Simulation summary

Rb2HfGe3O9 (P63/m)
functional: r2SCAN + SOC
r2SCAN gap with the coupling: 4.41 eV

Cs2(N3)Br (P4/mbm)
functional: r2SCAN + SOC
r2SCAN gap with the coupling: 4.49 eV